Calculated properties

r²SCAN predicts that the (110) surface of Ti4MoRe5 (P4/mmm) has an electron work function of 4.69 eV.

HSE06, on the structure from r2SCAN, of the electrons alone, at long wavelengths gives GdInO3 (P63cm) an optical birefringence of 0.019 and an index of refraction of 1.976.